DFT results

compound & symmetry & system & method & remark & result \\
\hline
aluminium & Fm-3m & stretched along [111], otherwise unconstrained & DFT (PBEsol) & - & true axial stress σ_t under 1% tensile strain 0.94 GPa; true axial stress σ_t under 2.5% tensile strain 2.26 GPa; true axial stress σ_t under 5% tensile strain 4.21 GPa; true axial stress σ_t under 7.5% tensile strain 5.89 GPa; true axial stress σ_t under 10% tensile strain 7.33 GPa; true axial stress σ_t under 12.5% tensile strain 8.53 GPa \\
porous organosilica glass (SiCOH) with Me/Si = 2/3 (simulation cell: Si27C18O45H54) & - & reaction Si-CH3 + NH3 → Si-NH2 + CH4 of one molecule with one Si-CH3 bond, at a typical Si–C linkage of 1.84 Å, target Si bonded to 3 O and 1 C, leaving C to 3 H and 1 Si, with Si–C–X angles of 111°, 111° and 112° & r²SCAN+rVV10 & this method missed its lab check on reaction energies; the glass is a bond-switching model & E(reacted glass) + E(gas-phase by-product) − E(pristine glass) − E(gas-phase reactant) -0.68 eV \\
chlorine interstitial defect in amorphous In-Ga-Zn oxide of metal composition In:Ga:Zn = 2:1:1 & - & at a site hosting a chloride anion at q = -1, Cl coordinated to two Zn (2.33 Å, 2.60 Å), E_F = E_C, ½Cl2 reference & DD-PBE0 & a learned potential made the glass; not checked against measurements; one site in one model & E_form, charge state -1 -1.55 eV \\
the gas-phase reaction Si(NCO)4 + H2O → Si(NCO)3(OH) + HNCO & - & - & CCSD(T)//PBE0-D3(BJ) & not checked against measurements; the barrier from the reactants' complex may be much higher & one-step activation enthalpy at 298 K relative to the separated reactants 108.1 kJ mol⁻¹ \\
HfCp2Me2 adsorbed on TiN(111), with a full layer of O in the places of the next N, and H on one O in three & - & undissociated, 1.08 molecules/nm² & r²SCAN+rVV10 & not checked against measurements; an idealized termination & adsorption energy (negative if bound) -1.02 eV \\
orthorhombic (oIII, Pca2_1) Hf0.75Zr0.25O2 with 1.56% of its oxygen sites left vacant without charge compensation & - & zero pressure, one Hf24Zr8O63 SQS & DFT (PBEsol) & not checked against measurements & K_VRH 213 GPa; VRH shear modulus 109 GPa \\
IGZO & R3m & Na substitutional on Ga (Na_Ga) & HSE06 hybrid DFT & - & zero-phonon line for electron capture in charge state -1 1.64 eV; reorganization energy for electron capture by the q = -1 defect 1.06 eV; average vibrational quantum for electron capture by a centre of charge -1 45 meV; Huang–Rhys factor S (lower bound, electron capture, q = -1) 23.4; classical barrier for nonradiative electron capture in the -1 charge state 0.08 eV \\
cleavage of the Si–N bond of the silicon nitride cluster model Si(NH2)3-NHSi(OH)3 by H3PO4 in aqueous solution & - & explicit solvation by 3 further H2O, 1 mol dm⁻³ etchant, by an associative mechanism & PBE0-D3(BJ)/SMD//B3LYP-D4 & this method missed its lab check & G_rel of the reactant complex (RC) at 25 °C, with the infinitely separated reactants set to zero -33.1 kJ mol⁻¹; G_rel of the Si–O bond-forming, H-transfer transition state TS1 (25 °C, zero at separated reactants) -1.5 kJ mol⁻¹; relative Gibbs energy of intermediate 1 (adduct, 25 °C, separated reactants = 0) -85.5 kJ mol⁻¹; G(TS2) − G(separated reactants) for H transfer at 25 °C -40.1 kJ mol⁻¹; Gibbs free energy of the second intermediate (adduct) relative to the separated reactants at 25 °C -56.8 kJ mol⁻¹; relative free energy ΔG of the adduct INT3 at 25 °C with the separated reactants as reference -59.7 kJ mol⁻¹ \\
slab model of the orthorhombic Pca21 ZrO2 (001) surface (free-standing, 6 cation layers) & - & 1×2 slab, polar c axis, OH⁻ and H⁺ adsorbed on the positive and negative faces respectively, 2 of each per 53 Å² cell & r²SCAN+rVV10 & not checked against measurements & average bond distance in metal layer 1 counting from the positively polarised surface 2.088 angstrom; average bond distance in metal layer 2 counting from the positively polarised surface 2.151 angstrom; average bond distance in metal layer 3 counting from the positively polarised surface 2.148 angstrom; average bond distance in metal layer 4 counting from the positively polarised surface 2.147 angstrom; average bond distance in metal layer 5 counting from the positively polarised surface 2.161 angstrom; average bond distance in metal layer 6 counting from the positively polarised surface 2.091 angstrom \\
t-HfO2 (110) slab in vacuum (P42/nmc, 6 cation layers) & - & indexed with a = 3.6 Å, b = 3.6 Å, c = 5.2 Å, 1 × (O → NH) per 26 Å² on each surface & r²SCAN+rVV10 & not checked against measurements; the film left that phase as it relaxed, and what it became depends on the search; sensitive to the arrangement of H & size of the vacuum-level shift from one face to the other 0.00 eV \\
gaseous 1-C6H12 & - & name: 1-hexene & binary-encounter-Bethe (BEB) theory on Hartree-Fock orbitals with an ωB97M-V threshold & not checked against measurements & electron-impact total ionization cross section (TICS) at 70 eV 15.3 Å²; electron-impact total ionization cross section (TICS) at 100 eV 15.0 Å²; electron-impact total ionization cross section (TICS) at 200 eV 11.8 Å²; electron-impact total ionization cross section (TICS) at 500 eV 6.91 Å²; electron-impact total ionization cross section (TICS) at 1000 eV 4.18 Å² \\
chlorine transfer from cyclo[CH(SiCl2)CHCHCHCH]* to the Sc/Si-terminated ScSi(010) surface (forming cyclo[CH(SiCl)CHCHCHCH]* + Cl*, axes c < a < b) & - & - & harmonic transition-state theory on rev-vdW-DF2 & this method missed its lab check on barriers; the program warned about an electronic state; the saddle is mainly another motion than the bond's breaking; further bonds break past the saddle & log10 of the forward rate constant in s⁻¹ at 200 °C 8.2; log10 of the forward rate constant in s⁻¹ at 300 °C 8.9; log10 of the forward rate constant in s⁻¹ at 400 °C 9.4; base-10 logarithm of the per-site reverse rate constant in s⁻¹ at 300 °C and unit coverages 10.7 \\